Computed values

formula & symmetry & theory & electron density of states mass [m_e] & effective density of conduction states at 300 K [per cm³] & distance to the next conduction band [eV] & hole mass [m_e] & hole density of states mass [m_e] & effective density of valence states at 300 K [per cm³] \\
\hline
Ag$_2$Br$_2$Cl$_2$Zn & Pmn2$_1$, #31 & r²SCAN+rVV10 & 0.33 & 4.9e+18 & 1.52 & 3.7 & 4.2 & 2.2e+20 \\
HfNiSi & F-43m, #216 & r2SCAN meta-GGA & 2.0 & 7e+19 & 1.71 & 0.84 & 4.8 & 2.6e+20 \\